Simulation summary

Sc3Sb3SeS2Te6, 2D form | DFT-PBEsol (remark: doubtful: the cell and its end members may not have kept one structure) | energy of mixing from ScSbSeTe2 and ScSbSTe2 as such sheets: 1.052 meV/atom